DFT results

r2SCAN+rVV10 run on Zn2NF (Pmc21) finished: total magnetic moment per atom = 0.0 μB/atom
r2SCAN+rVV10 run on NaMgAs (P4/nmm) finished: total magnetic moment per atom = 0.0 μB/atom
DFT (r2SCAN) run on MoB2 (P63/mmc, no. 194) finished: total magnetic moment per atom = 0.0 μB/atom
DFT (r2SCAN) run on ErMgGa3 (Imma, no. 74) (remark: 4f moments left out) finished: total magnetic moment per atom = 0.0 μB/atom
r2SCAN+rVV10 run on Li2Mg5Ge2Te8 (P-3m1, no. 164) finished: total magnetic moment per atom = 0.0 μB/atom
r2SCAN+rVV10 run on Ba2CdSi2 (Immm, no. 71) finished: total magnetic moment per atom = 0.0 μB/atom
DFT (r2SCAN) run on Li3Ti2GeB3O12 (I-4, no. 82) finished: total magnetic moment per atom = 0.0 μB/atom
optB86b-vdW run on CsTaTe3 (P63/mmc) finished: total magnetic moment per atom = 0.0 μB/atom